{"formula": "the reaction CH3C(C)C(C)(CH3)O* → CH3C(C)C(CH3)O* + C* on Ru(0001)", "xc": "harmonic transition-state theory on RPBE//rev-vdW-DF2", "base-10 logarithm of the forward reaction rate constant in s⁻¹ at 200 °C": 6.0, "base-10 logarithm of the forward reaction rate constant in s⁻¹ at 300 °C": 7.4, "base-10 logarithm of the forward reaction rate constant in s⁻¹ at 400 °C": 8.3, "lg(k_rev/s⁻¹) at 300 °C, site-normalised, unit coverages": -0.3}
{"formula": "the reaction MoOCl4* + B* → MoOCl3* + BCl* on Mo(321)", "xc": "harmonic transition-state theory on optB88-vdW//rev-vdW-DF2", "remark": "the same calculation in rev-vdW-DF2 missed its lab check on barriers; a much lower path may exist; only an estimate, as no saddle converged; further bonds break past the saddle", "log10 of the site-normalized forward rate constant in s⁻¹ at unit coverages, 200 °C": -5.0, "log10 of the site-normalized forward rate constant in s⁻¹ at unit coverages, 300 °C": -1.9, "log10 of the site-normalized forward rate constant in s⁻¹ at unit coverages, 400 °C": 0.2, "lg(k_rev/s⁻¹) at 300 °C, site-normalised, unit coverages": -9.7}
{"formula": "CH3CO(a) → CH3(a) + CO(a) on the rhodium (111) surface", "xc": "harmonic transition-state theory on optB88-vdW//rev-vdW-DF2", "remark": "the same calculation in rev-vdW-DF2 missed its lab check on barriers", "base-10 logarithm of the forward reaction rate constant in s⁻¹ at 200 °C": 0.9, "base-10 logarithm of the forward reaction rate constant in s⁻¹ at 300 °C": 2.9, "base-10 logarithm of the forward reaction rate constant in s⁻¹ at 400 °C": 4.4, "lg(k_rev/s⁻¹) at 300 °C, site-normalised, unit coverages": -0.8}